V4Mn5Co in P2/m was studied in r²SCAN, where its average volume per atom equals 12.6 Å³/atom. Ga5Ba3KSe10Cl2 in P1, triclinic was studied in r2SCAN+rVV10, where its average volume per atom equals 27.6 Å³/atom.